DFT results

Within harmonic transition-state theory on r2SCAN+rVV10//rev-vdW-DF2, the reaction PF2* → PF* + F* on Si-terminated MnP-type RhSi(011) (axes b < a < c) (remark: the same calculation in rev-vdW-DF2 missed its lab check on barriers) is found to have a log10 of the forward rate constant in s⁻¹ (200 °C) of 8.7, a log10 of the forward rate constant in s⁻¹ (300 °C) of 9.4, a log10 of the forward rate constant in s⁻¹ (400 °C) of 9.9 and a log10 of the backward rate constant in s⁻¹ (300 °C, per site at unit coverages) of -0.2.
Within PBEsol on r2SCAN+rVV10 geometries, Bi_Pb at the 90° head-to-tail (101) DW in tetragonal PbTiO3 (charge +1, defect at (0, 0, 0) of the non-polar parent's cell, one defect per 89 Å² of wall) (remark: not checked against measurements; the periodic cell distorts the wall's potential step; uncorrected for its images' field, which can attract the wall; a lower bound) is found to have a highest overall climb for the wall to pass the defect (easier direction) of 0.258 eV and a highest overall climb for the wall to pass the defect (harder direction) of 0.328 eV.
A C–H defect pair (C_Si–H_i) in Si (charge 0, spin 1/2, about C3v symmetry, nucleus: Si with 4 Si at 2.34 to 2.36 Å, 3.55 Å from the atom with the most spin, mean of 3 alike) was studied in HSE (remark: the isotropic part lacks core polarization), where its principal ²⁹Si hyperfine value (smallest in size) equals -31.3 MHz, its principal ²⁹Si hyperfine value (middle in size) equals -33.1 MHz and its principal ²⁹Si hyperfine value (largest in size) equals -41.3 MHz.
the gas-phase fragmentation of the rearranged ICl3⁺ cation to Cl⁺ and neutral ICl2 was studied in ωB97M-V//ωB97X-D3(BJ) (remark: not checked against measurements), where its dissociation energy at 0 K equals 5.13 eV.
An As dopant on a Ga site (As_Ga) in rhombohedral ZnInGaO4 [R3m, no. 160] (ordered model, neutral, averaged over directions) was studied in r2SCAN + T-matrix and Boltzmann transport (remark: this method missed its lab check; the real, disordered material conducts heat much less well; rough, as an atom is too loosely held to be harmonic), where its lattice thermal conductivity at 300 K (1e17 defects/cm³) equals 24.7 W/(m K), its lattice thermal conductivity at 300 K (1e18 defects/cm³) equals 24.5 W/(m K), its lattice thermal conductivity at 300 K (1e19 defects/cm³) equals 22.7 W/(m K), its lattice thermal conductivity at 300 K (1e20 defects/cm³) equals 16.8 W/(m K) and its lattice thermal conductivity at 300 K (1e21 defects/cm³) equals 8.64 W/(m K).
the gas-phase dissociative electron attachment e⁻ + In(NH2) → In + NH2⁻ was studied in r2SCAN-D4//ωB97X-D3(BJ) (remark: not checked against measurements), where its thermochemical threshold energy at 0 K equals 2.40 eV.
Within DD-r2SCAN, a N–vacancy defect pair (N_O–V_Mg) in MgO (in its lowest form at each charge) (remark: the supercell may bias an open shell's anisotropy; not checked against measurements) is found to have a lowest principal value of the elastic dipole (positive if it expands the crystal) (charge +1, Fermi level at the valence band top) of 2.9 eV, a middle principal value of the elastic dipole (positive if it expands the crystal) (charge +1, Fermi level at the valence band top) of 9.8 eV and a highest principal value of the elastic dipole (positive if it expands the crystal) (charge +1, Fermi level at the valence band top) of 12.1 eV.
Within HSE06 ΔSCF on r2SCAN geometries, a P–vacancy defect pair (P_N–V_N) in GaN (charge +1, atom: P with 4 Ga at 2.21 to 2.23 Å, part of the defect) (remark: such values missed their lab check, which had only other elements) is found to have a core-level P 2p binding-energy shift (relative to P on Ga's site at charge +2) of -5.85 eV.
an otherwise bare amorphous HfO2 slab carrying 7.5 adsorbed HBr per nm² (1.20 nm² cell) was studied in r2SCAN+rVV10 (remark: a rebuilt layer, which a real surface needn't reach; one patch of a glass that a learned potential made), where its mean Bader charge (added Br bonded to 1 Hf) equals -0.58 e and its mean Br-Hf bond length (added Br bonded to 1 Hf) equals 2.500 Å.
the third transition state in the aqueous cleavage of the Si-N bond of Si(CH3)(OH)2-NHSiH3 (a cluster model of SiCN) by F⁻ (3 further explicit waters, etchant at 1 mol/L, associative path; at this point: Si-N breaks and H transfer) was studied in B3LYP-D4/C-PCM, where its Si-N distance (bond to the leaving group) equals 2.392 Å and its magnitude of the imaginary frequency equals 141 cm-1.
Within r2SCAN+rVV10, r-TiO2 (rutile phase) ((101) film at +3% biaxial strain, space group P1) (remark: not checked against measurements) is found to have a share of O in the valence band edge of 0.95, a share of Ti in the valence band edge of 0.05 and a share of Ti in the conduction band edge of 0.96.
A B–F defect pair (B_Si–F_O) in alpha-quartz SiO2 [P3221, no. 154] (charge -1, spin 1/2, about C1 symmetry, nucleus: O with 2 Si at 1.59 to 1.65 Å, 1.65 Å from the atom with the most spin) was studied in r2SCAN on HSE06 geometries (remark: this charge is never the stable one), where its quadrupole coupling eQVzz/h of ¹⁷O equals -4.92 MHz and its net spin on the atom (in its Voronoi cell) equals 0.090 electrons.